Simulation summary

At the r2SCAN0 level, Na6SiWO8 [P2] (+0.5% biaxial strain in the (100) plane) shows a calculated E$_{g}$ of 5.57 eV.
According to DFT (PBEsol), Ba3HfZr2O9 [Cmmm] has a calculated E$_{g}$ of 3.23 eV.